Calculated properties

SiO2 on Si(110), interstitial H (charge -1; 0.3 Å into the Si from the interface; nearest its centre are H at 0.0 Å, Si at 1.6 Å and O at 2.3 Å) in a stack / PBEsol on HSE06 geometries (remark: atoms' shifts narrowly missed their lab check; one small model of the interface) / initial-state Si 2p binding energy shift due to the defect, for a single atom 3.0 Å from the defect centre: -0.27 eV / initial-state O 1s binding energy shift due to the defect, for a single atom 3.1 Å from the defect centre: -0.35 eV / initial-state Si 2p binding energy shift due to the defect, for a single atom 3.2 Å from the defect centre: -0.40 eV / initial-state O 1s binding energy shift due to the defect, for a single atom 3.3 Å from the defect centre: -0.33 eV / initial-state O 1s binding energy shift due to the defect, for a single atom 3.5 Å from the defect centre: -0.34 eV / initial-state Si 2p binding energy shift due to the defect, for a single atom 3.7 Å from the defect centre: -0.29 eV
monoclinic HfO2 (space group No. 14), Ba_Hf–W_Hf pair, most stable configuration of each charge state / DFT-r2SCAN (remark: not checked against measurements) / relaxation volume ΔV_rel of the -2 charge state, Fermi energy at the valence band edge: 21.1 Å3 / trace of the relaxation volume tensor for q = -2, E_F at the CBM: 19.3 Å3
InGaZnO4 in a low-density amorphous state at 5.53 g/cm³, O atom (bonded to 1 In and 2 Ga; 3.71 Å from the defect) at interstitial H (charge +1; as a hydroxyl; nearest metals In at 2.5 Å, In at 2.6 Å, Ga at 2.9 Å, In at 3.2 Å and In at 3.5 Å) / LAK on r2SCAN geometries (remark: such values missed their lab check; a learned potential made the glass; the sign means little, as η is near 1) / ¹⁷O C_Q: 4.77 MHz
ordered Hf0.5Zr0.5O2 (space group No. 2), point defect Rh_Hf, alloy with an ordered atomic arrangement / G₀W₀@r2SCAN + r2SCAN relaxation energies (remark: less sure for a partly filled d or f shell; the host's gap may be too narrow; not converged with the cell's size; not checked against measurements) / (0/-) acceptor level above the valence band: 2.01 eV / (-/3-) transition level above the valence band: 4.26 eV
product complex (PC) for the ligand exchange BHCl2(g) + AlH3(g) → BH2Cl(g) + AlH2Cl(g), multiplicity: singlet / ωB97X-D3(BJ) / distance between the Al and Cl atoms that become bonded in the reaction: 2.09 angstrom / Al–Cl Mayer BO (bond made in the reaction): 1.21
In-Ga-O in the amorphous phase (In:Ga at. ratio 3:1), O atom (bonded to 1 In and 2 Ga; 2.67 Å from the defect) at an O vacancy holding one H (charge +1; as H on metal; the missing O was bonded to 3 In and 1 Ga; nearest metals In at 2.0 Å, In at 2.1 Å, Ga at 2.1 Å, In at 2.7 Å and Ga at 3.7 Å) / DFT-r2SCAN (remark: not checked against measurements; a learned potential made the glass; without the cell's charged background, about 0.2 eV higher per unit of positive charge; with the core hole its sign may differ) / O 1s XPS binding energy shift (initial-state approximation) referenced to the mean of all O sites in the defect-free film: -0.18 eV / ΔE_B(O 1s, initial state) with respect to the same site in the defect-free cell: 0.37 eV
Ru(dmbd)(CO)3 adsorbed on Ru(10-15) precovered with 5.9 NH per nm², 1.69 nm² cell, dmbd: 2,3-dimethylbutadiene / optB88-vdW//rev-vdW-DF2 (remark: the same calculation in rev-vdW-DF2 missed its lab check on clean surfaces; the layer rearranges into a higher form than its reference, and a lower one may exist; an adsorbed state may be short-lived; the search may have missed a lower arrangement of the layer) / surface binding energy of the adsorbate, E_b (negative if bound): -3.05 eV
diffusion of the pair of substitutional C and a vacancy on Si sites along the (011) twin boundary in C54 TiSi2, axes ordered a < b < c / RPBE (remark: not checked against measurements) / E_m along [100]: 1.17 eV / E_m along [01-1]: 0.91 eV / lowest-direction migration energy relative to bulk: -0.20 eV / migration barrier in the easiest direction minus the bulk's, plus the segregation energy: -0.30 eV
isolated Cl adatom on the bare InP(110) surface / rev-vdW-DF2 (remark: the same calculation in r2SCAN+rVV10 missed its lab check on barriers) / lowest hopping diffusion barrier: 0.237 eV
In-Ga-O in the amorphous phase (In:Ga at. ratio 1:1), O atom (neighbours Ga at 1.81 Å (which has 4 O), Ga at 1.92 Å (5 O), In at 2.22 Å (5 O); 3.31 Å from the defect) at an O vacancy holding one H (charge -1; as H on metal; the missing O was bonded to 3 In and 1 Ga; nearest metals Ga at 1.5 Å, In at 2.4 Å, In at 2.4 Å, In at 2.5 Å and Ga at 3.6 Å) / HSE06 ΔSCF on r2SCAN geometries (remark: not checked against measurements; a learned potential made the glass; it may ionize in a larger cell; metals trap two of the electrons, and in HSE06 such forms are almost never as stable as charge +1; without the cell's charged background, about 0.2 eV higher per unit of positive charge) / O 1s binding energy relative to the average for oxygen in the defect-free film: -0.84 eV
corundum (Al2O3), F_O–La_Al pair, charge 0, spin 1/2, about C1 symmetry, nucleus: O with 4 Al at 1.87 to 2.01 Å, 1.9 Å from the atom with the most spin / r2SCAN on HSE06 geometries (remark: this charge is never the stable one; in a test radical the isotropic part was over 25% off the all-electron value) / isotropic ¹⁷O hyperfine constant A_iso: -63.8 MHz / anisotropic ¹⁷O hyperfine coupling constant b (A∥ = a + 2b): -5.01 MHz
the reactant complex of the gas-phase ligand exchange Ti(N(CH3)2)4 + BCl3 → Ti(N(CH3)2)3Cl + BCl2N(CH3)2, singlet / ωB97M-V//ωB97X-D3(BJ) (remark: not checked against measurements) / ΔH_298 with respect to the isolated reactants: -154.3 kJ mol⁻¹
Si, Au_Si–Si_i pair, N↑ − N↓ equivalent to 1 μB at q = 0 and 0 μB at q = -1, higher-lying local minimum at q = -1 / DFT-HSE06 (remark: it has rearranged away from the named sites; one charge is never the lowest (negative U); such energies were too low in their lab check) / vertical transition energy for radiative hole capture, initial charge state -1: 1.13 eV
RuSi (space group Pm-3m), Re migration by the vacancy mechanism, on Ru's site, paired with a vacancy of Ru / DFT-r2SCAN (remark: not checked against measurements; activation energies built on it missed their lab check) / migration barrier in all three dimensions: 4.57 eV / E_saddle,max (solute hops) − E_min (solute–vacancy pair): 4.57 eV
aqueous cleavage of the Si-H bond in Si(SiH3)2(OH)-H (Si cluster model) by HF with H3O⁺, 1 M pre-complexed etchant, +3 explicit H2O, associative route / ωB97M-V/C-PCM//B3LYP-D4 (remark: this method missed its lab check; the change with temperature is unreliable) / base-10 logarithm of the per-bond Eyring rate in s⁻¹ at 80 °C and a pre-associated etchant concentration of 1 mol L⁻¹: 1.2
VN (space group No. 187), point defect Fe_i / DFT-r2SCAN / partial charge on iron from Bader analysis: 0.05 e / magnetic moment on the Fe atom: 0 μ_B / relaxation volume: 15.2 Å3 / d_min(Fe-N): 1.70 angstrom / d_min(Fe-V): 2.14 angstrom